Calculated properties

Th2Al (I4/mcm, no. 140) by PBEsol -> N(E) within ~0.2 eV of EF 0.992 states/eV per atom, GH 28.89 GPa, aggregate Young's modulus Y (VRH) 76.54 GPa, elastic constant C11 103.0 GPa, elastic constant C12 52.86 GPa, elastic constant C13 64.55 GPa
InGaNSb (Cm, no. 8), two-dimensional (2D) nanosheet, 2 layers by r2SCAN+rVV10+SOC -> N(E) within ~0.2 eV of EF 0.223 states/eV per atom
D03-ordered Fe3Al by LDA -> N(E) within ~0.2 eV of EF 0.972 states/eV per atom, average Fermi velocity 2.245 10⁵ m/s, spin polarization near EF -34.29 %, maximum local spin moment 2.294 Bohr magnetons; vs measured: ordered moment 2.14 μB (ordered bcc, for Fe, Fe site with eight Fe neighbours)
LaNiBN (P4/nmm, no. 129), (100) slab, 5.6 Å film by PBEsol -> N(E) within ~0.2 eV of EF 0.503 states/eV per atom
TaO2 (I41/amd, no. 141), (110) slab, 5.7 Å film by PBEsol -> N(E) within ~0.2 eV of EF 0.377 states/eV per atom
Ag, thin (0001)-oriented layer, about 7 Å thick, with Cu for the outermost Ag by r2SCAN+SOC -> N(E) within ~0.2 eV of EF 0.335 states/eV per atom
Cd (I4/mmm), (001) surface, 7.2 Å film by r2SCAN -> N(E) within ~0.2 eV of EF 0.418 states/eV per atom
L10 MnGa (P4/mmm), (110) surface, 11.3 Å film by PBE -> N(E) within ~0.2 eV of EF 0.597 states/eV per atom, spin polarization near EF 3.52 %, maximum local spin moment 2.670 Bohr magnetons